Computed values

1. bare copper(111), reaction Hf(NEtMe)4 → C12H31HfN4* + H* (by C-H scission; Hf(NEtMe)4 = tetrakis(ethylmethylamido)hafnium) at a full inhibitor layer of 3-hexyne (bound by hexyne → C6H9* + ½ H2; 2.7 per nm²), cell footprint 1.48 nm²: r2SCAN+rVV10 (remark: an unconfirmed saddle; the inhibitors move aside, over an unknown barrier) Bader partial charge on the reacting Cu atom in the transition-state structure 0.04 e, Bader partial charge on the reacting C atom in the transition-state structure 0.54 e, Bader partial charge on the reacting H atom in the transition-state structure -0.25 e